{"compound": "Sr2PbO4-type dicadmium stannate", "system": "molybdenum on the tin site, site fraction 1/4", "method": "GGA-PBEsol", "remark": "doubtful: the moment doesn't fit the electron count, so bands are partly filled on this k-mesh", "net spin moment of the cell [μB]": 1.407, "largest spin moment on one atom [μB]": 0.734}
{"compound": "monoclinic WMnSr2O6", "space_group": "P2_1/c, monoclinic", "system": "neutral strontium vacancy defect, supercell size: 40 atoms", "method": "GGA-PBEsol", "remark": "not the ground state", "net spin moment of the cell [μB]": 18, "largest spin moment on one atom [μB]": 3.905}
{"compound": "AmI2", "space_group": "P21/c", "system": "Br substituting for I (3-fold site), 1 in 16", "method": "GGA-PBEsol", "net spin moment of the cell [μB]": 56, "largest spin moment on one atom [μB]": 6.624}
{"compound": "orthorhombic Mn2CaNAs", "space_group": "Cmcm, orthorhombic", "system": "neutral boron interstitial, supercell size: 30 atoms", "method": "BEEF-vdW", "net spin moment of the cell [μB]": 1.015, "largest spin moment on one atom [μB]": 3.142}
{"compound": "2H-YCuO2", "space_group": "P63/mmc", "system": "Ce substituting for Y, 1 in 8", "method": "GGA-PBEsol", "net spin moment of the cell [μB]": 1, "largest spin moment on one atom [μB]": 0.787}
{"compound": "monoclinic Bi2MnMgS4Cl2", "space_group": "C2/m, monoclinic", "system": "neutral sulfur vacancy defect (4-fold site), supercell size: 30 atoms", "method": "r2SCAN+rVV10", "remark": "not the ground state", "net spin moment of the cell [μB]": 15, "largest spin moment on one atom [μB]": 4.457}
{"compound": "CdHgTe2", "space_group": "I-42d", "system": "Pb substituting for Cd, 1 in 8", "method": "HSE", "net spin moment of the cell [μB]": 0.000, "largest spin moment on one atom [μB]": 0.000}
{"compound": "NaNbO3", "space_group": "R3c", "system": "neutral O vacancy, 40-atom cell", "method": "HSE", "remark": "doubtful", "net spin moment of the cell [μB]": 2}
{"compound": "tetragonal WNaKO2F4", "space_group": "P4/nmm, tetragonal", "system": "neutral oxygen vacancy defect (site 1 of 2), supercell size: 36 atoms", "method": "GGA-PBEsol", "remark": "doubtful: the moment doesn't fit the electron count, so bands are partly filled on this k-mesh", "net spin moment of the cell [μB]": 1.419, "largest spin moment on one atom [μB]": 0.403}
{"compound": "triclinic ZrHf3S3Se5", "space_group": "P1, triclinic", "system": "bromine on the selenium site (site 1 of 5), site fraction 1/10", "method": "rev-vdW-DF2", "remark": "doubtful", "net spin moment of the cell [μB]": 0.324, "largest spin moment on one atom [μB]": 0.066}
{"compound": "monoclinic ordered Mg0.25Cd0.75Te", "space_group": "Pm, monoclinic", "system": "neutral cadmium vacancy defect (site 3 of 3), supercell size: 32 atoms", "method": "DD-r2SCANH", "remark": "doubtful", "net spin moment of the cell [μB]": 2}
{"compound": "beta-trisilicon tetranitride", "space_group": "P6_3/m, hexagonal", "system": "silver on the silicon site, site fraction 1/18", "method": "r²SCAN", "net spin moment of the cell [μB]": 3, "largest spin moment on one atom [μB]": 0.626}
{"compound": "tetragonal ordered LiCl0.5Br0.5", "space_group": "P-4m2, tetragonal", "system": "sulfur on the bromine site, site fraction 1/8", "method": "PBEsol+SOC", "net spin moment of the cell [μB]": 0.997, "largest spin moment on one atom [μB]": 0.455, "largest orbital moment on one atom, in size [μB]": 0.233}
{"compound": "VMo2CrO6", "space_group": "R3", "system": "neutral V vacancy, 40-atom cell", "method": "r2SCAN-L", "remark": "doubtful", "net spin moment of the cell [μB]": 3, "largest spin moment on one atom [μB]": 2.479}
{"compound": "monoclinic caesium diuranate", "space_group": "C2/m, monoclinic", "system": "neutral oxygen vacancy defect (4-fold site), supercell size: 33 atoms", "method": "PBEsol+SOC", "remark": "doubtful: the moment doesn't fit the electron count, so bands are partly filled on this k-mesh", "net spin moment of the cell [μB]": 1.1, "largest spin moment on one atom [μB]": 0.738, "largest orbital moment on one atom, in size [μB]": 0.981}
{"compound": "LiCd2GaS4", "space_group": "I-42m", "system": "neutral Ga vacancy, 32-atom cell", "method": "LDA", "remark": "doubtful: the moment doesn't fit the electron count, so bands are partly filled on this k-mesh", "net spin moment of the cell [μB]": 0.767, "largest spin moment on one atom [μB]": 0.081}
{"compound": "TaP", "space_group": "I41md", "system": "Mn substituting for Ta, 10% Mn", "method": "mBEEF", "remark": "doubtful: the moment doesn't fit the electron count, so bands are partly filled on this k-mesh", "net spin moment of the cell [μB]": 2.328, "largest spin moment on one atom [μB]": 3.407}
{"compound": "monoclinic Mo2Zn3O9", "space_group": "P2_1/m, monoclinic", "system": "titanium on the molybdenum site (site 2 of 2), site fraction 1/4", "method": "r²SCAN", "remark": "doubtful", "net spin moment of the cell [μB]": 2}
{"compound": "cubic RuScBa2O6", "space_group": "Fm-3m, cubic", "system": "neutral barium interstitial, supercell size: 30 atoms", "method": "r2SCAN+D3(BJ)", "remark": "not the ground state", "net spin moment of the cell [μB]": 7, "largest spin moment on one atom [μB]": 1.644}
{"compound": "orthorhombic K2H2AlOF5", "space_group": "Cmcm, orthorhombic", "system": "cobalt on the aluminum site, site fraction 1/4", "method": "GGA-PBEsol", "net spin moment of the cell [μB]": 4, "largest spin moment on one atom [μB]": 3.043}
{"compound": "Zn8S3Se4Te", "space_group": "Pm", "system": "Sb substituting for S (site 1 of 3), 1 in 6", "method": "LDA", "remark": "doubtful", "net spin moment of the cell [μB]": 0.369, "largest spin moment on one atom [μB]": 0.075}
{"compound": "In2GaSe2S", "space_group": "P3m1", "system": "Br substituting for Se (site 2 of 4), 1 in 16", "method": "rVV10", "remark": "doubtful", "net spin moment of the cell [μB]": 0.333, "largest spin moment on one atom [μB]": 0.043}
{"compound": "Hg2ZnS3", "space_group": "C2", "system": "Ga substituting for Hg, 12.5% Ga", "method": "r²SCAN", "net spin moment of the cell [μB]": 0.977, "largest spin moment on one atom [μB]": 0.173}
{"compound": "α-NiK3O2", "system": "neutral oxygen vacancy defect, supercell size: 24 atoms", "method": "GGA-PBEsol", "net spin moment of the cell [μB]": 4, "largest spin moment on one atom [μB]": 0.743}